DFT (PBEsol) predicts that TiTaCu2 [P4/mmm] has a stiffness matrix element C12 of 171.1 GPa, a stiffness matrix element C13 of 162.8 GPa, a stiffness matrix element C33 of 191.4 GPa, a stiffness matrix element C44 of 69.76 GPa, a highest spin moment of any atom of 0.227 μB and a direction-averaged Drude plasma frequency of 3.898 eV.